Calculated properties

compound  case  method  remark  log10 of the rate in s⁻¹ per unoccupied site for gas-phase reactant at 1 Torr crossing the barrier at 300 °C  log10 of the rate in s⁻¹ per unoccupied site for gas-phase reactant at 1 Torr crossing the barrier at 400 °C  log10 of the rate in s⁻¹ per unoccupied site for gas-phase reactant at 1 Torr crossing the barrier at 500 °C
otherwise Cl-covered Ge(001)-2×1  reaction SiCl4(g) → SiCl3* + Cl* (dissociative adsorption) at the two atoms of one dimer (bare Ge and bare Ge), 2.56 nm² cell  transition-state theory on RPBE//r2SCAN+rVV10  r2SCAN+rVV10 missed its lab check on barriers  -11.4  -9.5  -8.1